Formula	Space group	Case	Functional	Remark	Result
monoclinic hafnium dioxide	-	tin–tungsten defect pair (Sn_Hf–W_Hf), charge -1, spin 1/2, about C1 symmetry, nucleus: O with 2 Hf at 2.01 to 2.09 Å and 1 Sn at 2.09 Å, 3.85 Å from the atom with the most spin	HSE06	this charge is never the stable one; may be spin-contaminated	isotropic ¹⁷O HFCC 67.9 MHz; anisotropic part b of the ¹⁷O hyperfine interaction (A∥ = a_iso + 2b) 8.90 MHz; ¹⁷O quadrupole coupling constant -2.63 MHz; quadrupole asymmetry parameter 0.53; N↑ − N↓ in the atom's Voronoi cell -0.057 electrons; spin-up minus spin-down s occupation in the atom's PAW sphere -0.008 electrons
low quartz (silicon dioxide)	-	sulfur–vacancy defect pair (S_O–V_Si), charge +1, spin 1/2, about C1 symmetry, nucleus: O with 1 Si at 1.59 Å, 2.07 Å from the atom with the most spin	PBEsol on HSE06 geometries	this charge is never the stable one	isotropic ¹⁷O HFCC -88.2 MHz; anisotropic part b of the ¹⁷O hyperfine interaction (A∥ = a_iso + 2b) -42.3 MHz; N↑ − N↓ in the atom's Voronoi cell 0.266 electrons
α-aluminium oxide	-	substitutional gold on the aluminum site, charge 0, spin 1, about C3 symmetry, nucleus: O with 4 Al at 1.85 to 1.97 Å, 4.75 Å from the atom with the most spin, mean of 3 alike	r2SCAN on HSE06 geometries	in a test radical the isotropic part was over 25% off the all-electron value	isotropic ¹⁷O HFCC -2.18 MHz; anisotropic part b of the ¹⁷O hyperfine interaction (A∥ = a_iso + 2b) -0.99 MHz
HfZrO₄ (hafnium zirconate)	Pc	lanthanum–hydrogen defect pair (La_Zr–Hᵢ), polar orthorhombic phase, Hf and Zr in alternate (001) planes, charge -1, spin 1/2, about C1 symmetry, nucleus: O with 2 Zr at 2.02 to 2.24 Å, 1 Hf at 2.09 Å and 1 H at 2.12 Å, 2.24 Å from the atom with the most spin	HSE06	this charge is never the stable one	isotropic ¹⁷O HFCC -6.83 MHz; anisotropic part b of the ¹⁷O hyperfine interaction (A∥ = a_iso + 2b) -2.70 MHz; ¹⁷O quadrupole coupling constant 1.94 MHz; quadrupole asymmetry parameter 0.46; N↑ − N↓ in the atom's Voronoi cell 0.049 electrons; spin-up minus spin-down s occupation in the atom's PAW sphere 0.001 electrons
monoclinic zirconium oxide	-	magnesium–niobium defect pair (Mg_Zr–Nb_Zr), charge -2, spin 1/2, about C1 symmetry, nucleus: O with 1 Nb at 2.01 Å and 2 Zr at 2.09 to 2.14 Å, 2.01 Å from the atom with the most spin	HSE06	-	isotropic ¹⁷O HFCC 3.74 MHz; anisotropic part b of the ¹⁷O hyperfine interaction (A∥ = a_iso + 2b) -3.35 MHz; N↑ − N↓ in the atom's Voronoi cell 0.027 electrons; site-projected net spin of p character (PAW sphere) 0.001 electrons